Calculations on an O atom (bonded to 2 In and 1 Ga at 1.85 to 2.10 Å) in a-In-Ga-O (cation ratio In:Ga = 1:1) (defect-free, melt-quenched sample 7) with r2SCAN (remark: such values missed their lab check; a learned potential made the glass) yield a ¹⁷O C_Q of 4.06 MHz and an EFG asymmetry parameter η of 0.20. With HSE06 on r2SCAN geometries, we obtain for an O atom (bonded to 1 Ga and 3 Zn; 2.81 Å from the defect) at an O vacancy holding one H (charge +1; as H on metal; the missing O was bonded to 1 Ga and 2 Zn; nearest metals Ga at 1.7 Å, Zn at 1.9 Å, Zn at 2.1 Å, Ga at 3.2 Å and Zn at 3.2 Å) in a-Ga-Zn-O (cation ratio Ga:Zn = 1:5) (remark: such values missed their lab check; a learned potential made the glass) a ¹⁷O C_Q of -3.16 MHz. With HSE06 on r2SCAN geometries, we obtain for an O atom (bonded to 1 In, 1 Ga and 1 Zn; to 2 In and 1 Ga without the defect; 2.22 Å from the defect) at an O vacancy with one H 4.6 Å away (charge +1; as H on metal; the missing O was bonded to 1 In and 3 Zn; the metals nearest to the vacant site are Zn at 1.9 Å, Zn at 2.3 Å, In at 2.6 Å, Zn at 2.9 Å and Ga at 3.2 Å) in amorphous InGaZnO4 (cooled at 270 K/ps) (remark: such values missed their lab check; a learned potential made the glass; includes a lasting rearrangement of the glass) a ¹⁷O C_Q of 4.06 MHz. Calculations on an O atom (bonded to 2 In and 1 Ga; 2.72 Å from the defect) at an O vacancy with one H 2.8 Å away (charge -1; as H on metal; the missing O was bonded to 3 In and 1 Ga; the metals nearest to the vacant site are Ga at 1.4 Å, In at 2.0 Å, In at 2.5 Å, In at 3.6 Å and Ga at 3.9 Å) in amorphous In-Ga-Zn oxide (In:Ga:Zn = 3:1:1) with LAK on r2SCAN geometries (remark: such values missed their lab check; a learned potential made the glass; metals trap two of the electrons, and in HSE06 such forms are almost never as stable as charge +1) yield a ¹⁷O C_Q of 3.53 MHz. Calculations on an O atom (bonded to 3 In and 1 Zn at 1.95 to 2.21 Å) in amorphous In-Zn oxide (In:Zn = 1:1) (defect-free, quenched sample 6) with r2SCAN (remark: such values missed their lab check; a learned potential made the glass) yield a ¹⁷O C_Q of 1.85 MHz and an EFG asymmetry parameter η of 0.84. With LAK on r2SCAN geometries, we obtain for an O atom (bonded to 3 Ga; 2.77 Å from the defect) at interstitial H (charge -1; as a hydroxyl; nearest metals Ga at 2.5 Å, Ga at 2.5 Å, Ga at 2.5 Å, Zn at 2.6 Å and Ga at 3.2 Å) in amorphous Ga-Zn oxide (Ga:Zn = 5:1) (remark: such values missed their lab check; a learned potential made the glass; metals trap two of the electrons) a ¹⁷O C_Q of 2.59 MHz. Calculations on an O atom (bonded to 2 In and 1 Zn; 3.12 Å from the defect) at an O vacancy holding two H (charge +2; as one H on metal and a hydroxyl; the missing O was bonded to 4 In; nearest metals In at 2.1 Å, In at 2.3 Å, In at 2.3 Å, In at 2.6 Å and Ga at 3.5 Å) in amorphous In-Ga-Zn oxide (In:Ga:Zn = 3:1:2) with LAK on r2SCAN geometries (remark: such values missed their lab check; a learned potential made the glass) yield a ¹⁷O C_Q of 4.40 MHz. With HSE06 on r2SCAN geometries, we obtain for an O atom (bonded to 2 In and 2 Zn; 2.93 Å from the defect) at an O vacancy (charge +2; the missing O was bonded to 1 In and 3 Zn; nearest metals Zn at 2.1 Å, Zn at 2.3 Å, In at 2.6 Å, Zn at 2.9 Å and Zn at 2.9 Å) in amorphous In-Zn oxide (In:Zn = 1:2) (remark: such values missed their lab check; a learned potential made the glass) a ¹⁷O C_Q of -3.30 MHz. With HSE06 on r2SCAN geometries, we obtain for an O atom (bonded to 2 In and 2 Ga; 3.20 Å from the defect) at an O vacancy holding two H (charge 0; as two H on metals; the missing O was bonded to 3 In and 1 Ga; nearest metals In at 2.1 Å, Ga at 2.2 Å, In at 2.3 Å, In at 2.4 Å and In at 3.3 Å) in a-In-Ga-O (cation ratio In:Ga = 3:1) (remark: such values missed their lab check; a learned potential made the glass) a ¹⁷O C_Q of 1.15 MHz. With r2SCAN, we obtain for an O atom (bonded to 1 In and 3 Zn; 2.76 Å from the defect) at an O vacancy (charge 0; the missing O was bonded to 1 In and 3 Zn; nearest metals Zn at 1.5 Å, Zn at 1.6 Å, Zn at 1.6 Å, In at 2.4 Å and Zn at 3.6 Å) in amorphous In-Ga-Zn oxide (In:Ga:Zn = 1:1:4) (remark: such values missed their lab check; a learned potential made the glass) a ¹⁷O C_Q of 4.09 MHz and an EFG asymmetry parameter η of 0.44. Calculations on an O atom (bonded to 2 In and 1 Ga; to 2 In, 1 Ga and 1 Zn without the defect; 3.06 Å from the defect) at interstitial H (charge -1; as a hydroxyl; nearest metals Zn at 2.5 Å, Ga at 2.7 Å, Zn at 2.7 Å, In at 2.9 Å and In at 2.9 Å) in non-crystalline In–Ga–Zn oxide with [In]:[Ga]:[Zn] = 2:1:3 with r2SCAN (remark: such values missed their lab check; a learned potential made the glass; it may ionize in a larger cell; metals trap two of the electrons, and in HSE06 such forms are almost never as stable as charge +1; includes a lasting rearrangement of the glass) yield a ¹⁷O C_Q of 4.21 MHz and an EFG asymmetry parameter η of 0.28. Calculations on an O atom (bonded to 4 In; 3.46 Å from the defect) at an O vacancy holding one H (charge +1; as H on metal; the missing O was bonded to 4 In; nearest metals In at 2.0 Å, In at 2.4 Å, In at 2.5 Å, In at 2.7 Å and Zn at 3.1 Å) in a-In-Zn-O (cation ratio In:Zn = 5:1) with r2SCAN (remark: such values missed their lab check; a learned potential made the glass) yield a ¹⁷O C_Q of -3.10 MHz and an EFG asymmetry parameter η of 0.24. Calculations on an O atom (bonded to 2 Ga and 1 Zn; 2.95 Å from the defect) at an O vacancy holding one H (charge +1; as H on metal; the missing O was bonded to 2 Ga and 2 Zn; nearest metals Zn at 1.9 Å, Ga at 1.9 Å, Zn at 2.4 Å, Ga at 2.4 Å and Zn at 3.4 Å) in a-Ga-Zn-O (cation ratio Ga:Zn = 2:1) with r2SCAN (remark: such values missed their lab check; a learned potential made the glass) yield a ¹⁷O C_Q of -5.21 MHz and an EFG asymmetry parameter η of 0.88. Calculations on an O atom (bonded to 2 Ga and 1 Zn; 1.73 Å from the defect) at interstitial H (charge +1; as a hydroxyl; nearest metals Zn at 2.3 Å, Zn at 2.5 Å, Ga at 2.6 Å, Zn at 2.8 Å and Ga at 2.9 Å) in a-Ga-Zn-O (cation ratio Ga:Zn = 1:2) with LAK on r2SCAN geometries (remark: such values missed their lab check; a learned potential made the glass; includes a lasting rearrangement of the glass) yield a ¹⁷O C_Q of -3.67 MHz. With HSE06 on r2SCAN geometries, we obtain for an O atom (bonded to 2 In and 2 Zn at 2.01 to 2.18 Å) in non-crystalline In–Ga–Zn oxide with [In]:[Ga]:[Zn] = 5:1:3 (defect-free, melt-quenched sample 5) (remark: such values missed their lab check; a learned potential made the glass) a ¹⁷O C_Q of 2.00 MHz. Calculations on an O atom (bonded to 2 Ga and 1 Zn at 1.83 to 1.96 Å) in a-Ga-Zn-O (cation ratio Ga:Zn = 1:1) (defect-free, melt-quenched sample 3) with r2SCAN (remark: such values missed their lab check; a learned potential made the glass) yield a ¹⁷O C_Q of 5.38 MHz and an EFG asymmetry parameter η of 0.67. Calculations on an O atom (bonded to 1 In and 2 Ga; 3.55 Å from the defect) at an O vacancy (charge 0; the missing O was bonded to 1 In and 2 Ga; nearest metals Ga at 1.6 Å, In at 1.7 Å, Ga at 2.2 Å, Zn at 2.9 Å and In at 3.1 Å) in non-crystalline In–Ga–Zn oxide with [In]:[Ga]:[Zn] = 2:3:1 with HSE06 on r2SCAN geometries (remark: such values missed their lab check; a learned potential made the glass) yield a ¹⁷O C_Q of 5.57 MHz. With HSE06 on r2SCAN geometries, we obtain for an O atom (bonded to 3 Ga; 3.87 Å from the defect) at interstitial H (charge -1; as a hydroxyl; nearest metals Ga at 2.3 Å, Ga at 2.5 Å, Ga at 2.5 Å, Ga at 2.6 Å and Ga at 2.7 Å) in non-crystalline In–Ga–Zn oxide with [In]:[Ga]:[Zn] = 1:4:1 (remark: such values missed their lab check; a learned potential made the glass; it may ionize in a larger cell; metals trap two of the electrons, and in HSE06 such forms are almost never as stable as charge +1) a ¹⁷O C_Q of 5.54 MHz. With r2SCAN, we obtain for an O atom (bonded to 3 In and 1 Ga at 1.90 to 2.28 Å) in a-In-Ga-O (cation ratio In:Ga = 1:2) (defect-free, melt-quenched sample 7) (remark: such values missed their lab check; a learned potential made the glass) a ¹⁷O C_Q of 2.08 MHz and an EFG asymmetry parameter η of 0.67. Calculations on an O atom (bonded to 4 In at 2.13 to 2.19 Å) in am-In₂O₃ (defect-free, melt-quenched sample 7) with r2SCAN (remark: such values missed their lab check; a learned potential made the glass) yield a ¹⁷O C_Q of -2.51 MHz and an EFG asymmetry parameter η of 0.59. With LAK on r2SCAN geometries, we obtain for an O atom (bonded to 3 In; 3.72 Å from the defect) at an O vacancy holding one H (charge -1; as H on metal; the missing O was bonded to 4 In; nearest metals In at 2.0 Å, In at 2.0 Å, In at 2.5 Å, In at 2.5 Å and Zn at 3.4 Å) in non-crystalline In–Ga–Zn oxide with [In]:[Ga]:[Zn] = 10:1:1 (remark: such values missed their lab check; a learned potential made the glass; it may ionize in a larger cell; metals trap two of the electrons, and in HSE06 such forms are almost never as stable as charge +1) a ¹⁷O C_Q of 4.39 MHz. With r2SCAN, we obtain for an O atom (bonded to 2 In and 1 Ga at 1.90 to 2.13 Å) in non-crystalline In–Ga–Zn oxide with [In]:[Ga]:[Zn] = 3:2:1 (defect-free, melt-quenched sample 5) (remark: such values missed their lab check; a learned potential made the glass) a ¹⁷O C_Q of 5.11 MHz and an EFG asymmetry parameter η of 0.36. With r2SCAN, we obtain for an O atom (bonded to 3 In and 1 Ga; 2.68 Å from the defect) at an O vacancy holding one H (charge -1; as H on metal; the missing O was bonded to 2 In and 1 Ga; nearest metals Ga at 1.6 Å, In at 1.9 Å, In at 2.4 Å, In at 3.1 Å and Ga at 3.1 Å) in a-In-Ga-O (cation ratio In:Ga = 2:1) (remark: such values missed their lab check; a learned potential made the glass; metals trap two of the electrons, and in HSE06 such forms are almost never as stable as charge +1) a ¹⁷O C_Q of 2.01 MHz and an EFG asymmetry parameter η of 0.28. Calculations on an O atom (bonded to 2 In and 2 Zn at 1.95 to 2.26 Å) in a-In-Zn-O (cation ratio In:Zn = 2:1) (defect-free, melt-quenched sample 3) with HSE06 on r2SCAN geometries (remark: such values missed their lab check; a learned potential made the glass; the sign means little, as η is near 1) yield a ¹⁷O C_Q of 2.93 MHz. Calculations on an O atom (bonded to 3 Ga; 3.45 Å from the defect) at interstitial H (charge -1; as H on metal; nearest metals Ga at 1.5 Å, Ga at 2.7 Å, Ga at 2.8 Å, Ga at 2.9 Å and Ga at 3.1 Å) in a-In-Ga-O (cation ratio In:Ga = 1:5) with r2SCAN (remark: such values missed their lab check; a learned potential made the glass; usually not the lowest form at this charge) yield a ¹⁷O C_Q of 4.92 MHz and an EFG asymmetry parameter η of 0.18. With r2SCAN, we obtain for an O atom (bonded to 4 In; 3.12 Å from the defect) at an O vacancy with one H 3.7 Å away (charge -1; as H on metal; the missing O was bonded to 4 In; the metals nearest to the vacant site are Ga at 1.7 Å, In at 1.7 Å, In at 1.8 Å, In at 3.2 Å and Zn at 3.6 Å) in non-crystalline In–Ga–Zn oxide with [In]:[Ga]:[Zn] = 4:1:1 (remark: such values missed their lab check; a learned potential made the glass; it may ionize in a larger cell; metals trap two of the electrons, and in HSE06 such forms are almost never as stable as charge +1) a ¹⁷O C_Q of 1.73 MHz and an EFG asymmetry parameter η of 0.20. Calculations on an O atom (bonded to 1 In and 2 Ga; 3.35 Å from the defect) at an O vacancy holding one H (charge -1; as H on metal; the missing O was bonded to 1 Ga and 2 Zn; nearest metals Zn at 1.6 Å, Ga at 1.7 Å, Zn at 2.1 Å, Zn at 3.2 Å and Ga at 3.3 Å) in non-crystalline In–Ga–Zn oxide with [In]:[Ga]:[Zn] = 1:1:2 with r2SCAN (remark: such values missed their lab check; a learned potential made the glass; it may ionize in a larger cell; metals trap two of the electrons, and in HSE06 such forms are almost never as stable as charge +1) yield a ¹⁷O C_Q of 5.72 MHz and an EFG asymmetry parameter η of 0.12. Calculations on an O atom (bonded to 2 In and 1 Zn; to 2 In and 2 Ga without the defect; 1.90 Å from the defect) at an O vacancy (charge +2; the missing O was bonded to 1 In and 2 Zn; nearest metals Zn at 2.0 Å, In at 2.0 Å, Zn at 2.1 Å, Ga at 3.5 Å and In at 3.7 Å) in non-crystalline In–Ga–Zn oxide with [In]:[Ga]:[Zn] = 1:2:1 with HSE06 on r2SCAN geometries (remark: such values missed their lab check; a learned potential made the glass; includes a lasting rearrangement of the glass) yield a ¹⁷O C_Q of 5.92 MHz. With LAK on r2SCAN geometries, we obtain for an O atom (bonded to 2 Ga and 1 Zn; 3.35 Å from the defect) at an O vacancy holding one H (charge +1; as H on metal; the missing O was bonded to 2 In and 1 Ga; nearest metals In at 1.9 Å, In at 2.1 Å, Ga at 2.8 Å, Zn at 3.3 Å and Ga at 3.4 Å) in non-crystalline In–Ga–Zn oxide with [In]:[Ga]:[Zn] = 1:3:2 (remark: such values missed their lab check; a learned potential made the glass) a ¹⁷O C_Q of 4.81 MHz. Calculations on an O atom (bonded to 3 Ga; to 3 Ga and 1 Zn without the defect; 2.34 Å from the defect) at an O vacancy (charge 0; the missing O was bonded to 1 Ga and 3 Zn; nearest metals Zn at 1.5 Å, Ga at 2.2 Å, Zn at 2.4 Å, Zn at 2.6 Å and Ga at 3.1 Å) in non-crystalline In–Ga–Zn oxide with [In]:[Ga]:[Zn] = 1:3:6 with HSE06 on r2SCAN geometries (remark: such values missed their lab check; a learned potential made the glass; it may ionize in a larger cell) yield a ¹⁷O C_Q of 6.15 MHz.